Calculated properties

r2SCAN meta-GGA predicts that Hg2WO4 in C2/c, #15 has a shear modulus G of 19.3 GPa, a Young's modulus E of 52.7 GPa, a Poisson's ratio σ of 0.36, a mass density of 9.39 g/cm^3, a bulk modulus of elasticity of 50.5 GPa and an A_U of 5.1.
r2SCAN meta-GGA gives Y3PtAu2 in P4/mmm, #123 a shear modulus G of 34.0 GPa, a Young's modulus E of 91.7 GPa, a Poisson's ratio σ of 0.35, a mass density of 10.6 g/cm^3, a bulk modulus of elasticity of 102 GPa and an A_U of 0.01.
r2SCAN meta-GGA gives Ni8RuTe8 in Fm-3m a shear modulus G of 46.1 GPa, a Young's modulus E of 119 GPa, a Poisson's ratio σ of 0.30, a mass density of 7.68 g/cm^3, a bulk modulus of elasticity of 97.5 GPa and an A_U of 0.06.
r2SCAN meta-GGA gives TaNbO4 in I41md, #109 a shear modulus G of 89.4 GPa, a Young's modulus E of 241 GPa, a Poisson's ratio σ of 0.35, a mass density of 7.92 g/cm^3, a bulk modulus of elasticity of 264 GPa and an A_U of 0.70.
r2SCAN+rVV10 gives Mn2VSe3 in P21/m, #11 a shear modulus G of 16.3 GPa, a Young's modulus E of 40.8 GPa, a Poisson's ratio σ of 0.25, a mass density of 5.15 g/cm^3, a bulk modulus of elasticity of 23.2 GPa and an A_U of 2.0.
r2SCAN meta-GGA predicts that W4Mo5 in I4/mmm, #139 has a shear modulus G of 142 GPa, a Young's modulus E of 368 GPa, a Poisson's ratio σ of 0.29, a mass density of 14.2 g/cm^3, a bulk modulus of elasticity of 295 GPa and an A_U of 0.11.
r2SCAN meta-GGA gives BaZn(CO3)2 in R-3, #148 a shear modulus G of 26.7 GPa, a Young's modulus E of 72.3 GPa, a Poisson's ratio σ of 0.35, a mass density of 4.32 g/cm^3, a bulk modulus of elasticity of 70.7 GPa and an A_U of 2.5.
r2SCAN meta-GGA predicts that Y2AgAl8 in P4/mmm, #123 has a shear modulus G of 52.5 GPa, a Young's modulus E of 129 GPa, a Poisson's ratio σ of 0.23, a mass density of 3.98 g/cm^3, a bulk modulus of elasticity of 79.6 GPa and an A_U of 0.20.
r2SCAN meta-GGA gives IrSi2 in Cmce, #64 a shear modulus G of 95.8 GPa, a Young's modulus E of 250 GPa, a Poisson's ratio σ of 0.31, a mass density of 9.36 g/cm^3, a bulk modulus of elasticity of 214 GPa and an A_U of 0.05.
r2SCAN+U+rVV10 gives C7H10CoN2O11 in P-1 a shear modulus G of 12.0 GPa, a Young's modulus E of 31.2 GPa, a Poisson's ratio σ of 0.30, a mass density of 2.11 g/cm^3, a bulk modulus of elasticity of 23.5 GPa and an A_U of 4.1.
r2SCAN meta-GGA gives Sc3NiPd2Al3 in P-62m, #189 a shear modulus G of 31.4 GPa, a Young's modulus E of 86.6 GPa, a Poisson's ratio σ of 0.38, a mass density of 5.32 g/cm^3, a bulk modulus of elasticity of 117 GPa and an A_U of 3.8.
r2SCAN meta-GGA predicts that Zr5Si2Te in I4/mcm, #140 has a shear modulus G of 85.1 GPa, a Young's modulus E of 210 GPa, a Poisson's ratio σ of 0.23, a mass density of 6.62 g/cm^3, a bulk modulus of elasticity of 130 GPa and an A_U of 0.07.
r2SCAN meta-GGA predicts that NiGa2 in I4/mmm, #139 has a shear modulus G of 63.3 GPa, a Young's modulus E of 162 GPa, a Poisson's ratio σ of 0.28, a mass density of 7.40 g/cm^3, a bulk modulus of elasticity of 123 GPa and an A_U of 0.24.
r2SCAN meta-GGA predicts that Ni2IrPdAl4 in R-3m, #166 has a shear modulus G of 74.2 GPa, a Young's modulus E of 197 GPa, a Poisson's ratio σ of 0.33, a mass density of 8.43 g/cm^3, a bulk modulus of elasticity of 189 GPa and an A_U of 1.5.
r2SCAN+rVV10 predicts that CsYCdSe3 in Cmcm, #63 has a shear modulus G of 18.0 GPa, a Young's modulus E of 44.4 GPa, a Poisson's ratio σ of 0.23, a mass density of 5.09 g/cm^3, a bulk modulus of elasticity of 25.7 GPa and an A_U of 0.90. Experiment gives it a density of 5.114 g/cm³ (orthorhombic, 153 K, calculated from X-ray cell).
r2SCAN meta-GGA gives β-Ag2Se a shear modulus G of 13.8 GPa, a Young's modulus E of 38.8 GPa, a Poisson's ratio σ of 0.40, a mass density of 8.11 g/cm^3, a bulk modulus of elasticity of 63.7 GPa and an A_U of 0.73. As measured, it has a density of 8 g/cm³.
r2SCAN meta-GGA gives Mg2NiSi2 in C2/m a shear modulus G of 44.5 GPa, a Young's modulus E of 116 GPa, a Poisson's ratio σ of 0.30, a mass density of 3.45 g/cm^3, a bulk modulus of elasticity of 96.0 GPa and an A_U of 1.2.
r2SCAN meta-GGA predicts that olivine LiMgPO4 has a shear modulus G of 65.9 GPa, a Young's modulus E of 161 GPa, a Poisson's ratio σ of 0.22, a mass density of 3.01 g/cm^3, a bulk modulus of elasticity of 97.3 GPa and an A_U of 0.12.
r2SCAN meta-GGA predicts that Nb4V2Mo3 in P-3m1, #164 has a shear modulus G of 62.2 GPa, a Young's modulus E of 168 GPa, a Poisson's ratio σ of 0.35, a mass density of 8.67 g/cm^3, a bulk modulus of elasticity of 188 GPa and an A_U of 0.83.
r2SCAN meta-GGA predicts that Ba5AgAu2 in I4/mcm, #140 has a shear modulus G of 5.9 GPa, a Young's modulus E of 16.1 GPa, a Poisson's ratio σ of 0.37, a mass density of 6.21 g/cm^3, a bulk modulus of elasticity of 20.3 GPa and an A_U of 0.34.
r2SCAN+rVV10 predicts that Rb4KTl3Cl8 in R-3m, #166 has a shear modulus G of 8.2 GPa, a Young's modulus E of 21.8 GPa, a Poisson's ratio σ of 0.33, a mass density of 3.97 g/cm^3, a bulk modulus of elasticity of 21.2 GPa and an A_U of 5.2.
r2SCAN meta-GGA predicts that CaGa2Bi in P4/mmm, #123 has a shear modulus G of 14.6 GPa, a Young's modulus E of 39.3 GPa, a Poisson's ratio σ of 0.35, a mass density of 6.67 g/cm^3, a bulk modulus of elasticity of 42.4 GPa and an A_U of 1.3.
r2SCAN+rVV10 predicts that SrSnAs in P4/nmm, #129 has a shear modulus G of 24.4 GPa, a Young's modulus E of 61.7 GPa, a Poisson's ratio σ of 0.26, a mass density of 5.23 g/cm^3, a bulk modulus of elasticity of 43.5 GPa and an A_U of 2.0.
r2SCAN meta-GGA predicts that Cu2Ag3Au3 in Immm, #71 has a shear modulus G of 30.7 GPa, a Young's modulus E of 85.5 GPa, a Poisson's ratio σ of 0.39, a mass density of 13.6 g/cm^3, a bulk modulus of elasticity of 132 GPa and an A_U of 1.9.
r2SCAN meta-GGA predicts that YPd5P in P4/mmm, #123 has a shear modulus G of 46.6 GPa, a Young's modulus E of 127 GPa, a Poisson's ratio σ of 0.36, a mass density of 9.53 g/cm^3, a bulk modulus of elasticity of 154 GPa and an A_U of 0.85.
r2SCAN+rVV10 predicts that Ba3Ir in P63/mcm, #193 has a shear modulus G of 5.2 GPa, a Young's modulus E of 13.2 GPa, a Poisson's ratio σ of 0.27, a mass density of 5.13 g/cm^3, a bulk modulus of elasticity of 9.2 GPa and an A_U of 1.6.
r2SCAN meta-GGA predicts that Sc3Sb2S in P-3m1, #164 has a shear modulus G of 48.3 GPa, a Young's modulus E of 120 GPa, a Poisson's ratio σ of 0.24, a mass density of 5.01 g/cm^3, a bulk modulus of elasticity of 77.9 GPa and an A_U of 0.64.
r2SCAN meta-GGA gives SrLa3Co8P8 in P4/mmm, #123 a shear modulus G of 57.3 GPa, a Young's modulus E of 147 GPa, a Poisson's ratio σ of 0.28, a mass density of 6.32 g/cm^3, a bulk modulus of elasticity of 109 GPa and an A_U of 1.5.
r2SCAN meta-GGA predicts that Zr2Ti2Co2In5 in P2/m has a shear modulus G of 61.6 GPa, a Young's modulus E of 153 GPa, a Poisson's ratio σ of 0.24, a mass density of 7.66 g/cm^3, a bulk modulus of elasticity of 99.8 GPa and an A_U of 0.29.
r2SCAN meta-GGA gives Pt2NiAl in P4/mmm a shear modulus G of 107 GPa, a Young's modulus E of 279 GPa, a Poisson's ratio σ of 0.30, a mass density of 14.6 g/cm^3, a bulk modulus of elasticity of 228 GPa and an A_U of 0.45.
r2SCAN meta-GGA predicts that Zr6FeZn5 in Immm, #71 has a shear modulus G of 43.6 GPa, a Young's modulus E of 116 GPa, a Poisson's ratio σ of 0.33, a mass density of 7.11 g/cm^3, a bulk modulus of elasticity of 112 GPa and an A_U of 0.94.
r2SCAN meta-GGA gives Tb2FeSi2 in C2/m, #12 a shear modulus G of 64.8 GPa, a Young's modulus E of 158 GPa, a Poisson's ratio σ of 0.22, a mass density of 7.30 g/cm^3, a bulk modulus of elasticity of 91.8 GPa and an A_U of 0.20.